## C4H12Br6O4Ta2 (P-1)
DD-RSH-CAM results
calculated smallest direct gap: 5.076 eV

## Nb-V-W compound NbV2W9 (Immm)
r2SCAN meta-GGA results
density of states within about 0.4 eV of the Fermi level: 0.426 states/eV per atom

## Bi2 Na1 O12 Ti4 Tl1 (Amm2)
DFT (PBEsol) results
remark: doubtful
mean electron mass: 0.48 electron masses

## hexagonal Sb2Te, +3% [11-20] uniaxial strain
r2SCAN+D3(BJ) results
density of states within about 0.2 eV of the Fermi level: 0.072 states/eV per atom
energy relative to the unstrained cell: 4.586 meV/atom
uniaxial stress, positive in tension: 1.583 GPa

## N2 Si2 Ti3 V1 (P-3m1)
PET-OMat-S (machine-learned potential) results
lowest optical phonon at the zone centre (negative if imaginary): 70.27 cm⁻¹

## Br4 Cl2 Ge3 (P-3m1)
HSE06 hybrid DFT results
calculated band gap: 3.1 eV

## gadolinium yttrium titanium oxide GdY3Ti4O12 (Pm)
SevenNet-0 (machine-learned potential) results
remark: not the ground state
lowest optical phonon at the zone centre (negative if imaginary): 71.53 cm⁻¹

## C9H9NO2 (P-1), (001) biaxial strain, ε = -2.4%
r2SCAN+D3(BJ) results
energy relative to the unstrained cell: 0.985 meV/atom
mean in-plane stress, positive in tension: -0.820 GPa